Crystal & Theory & Remark & Result \\
\hline
amorphous Hf49Al44Si7 oxynitride with 28% N & r2SCAN meta-GGA & a learned potential made the glass & DC dielectric constant 16.1 \\
a-Mg$_{0.45}$Si$_{0.39}$B$_{0.16}$O$_{x}$N$_{y}$ (N/(N+O) = 0.44) & r2SCAN+rVV10 & a learned potential made the glass & bond length (mean) 1.843 Å; ΔE$_{form}$ -2.08 eV per atom \\
a-Ge$_{0.55}$Ba$_{0.45}$O$_{1.55}$ & r2SCAN with HSE06's shift & a learned potential made the glass & calculated Tauc gap energy E$_{T}$ 4.60 eV; refractive index at 633 nm 1.781 \\
amorphous Hf73Ti15Si12 oxide & r2SCAN meta-GGA & a learned potential made the glass & DC dielectric constant 15.6 \\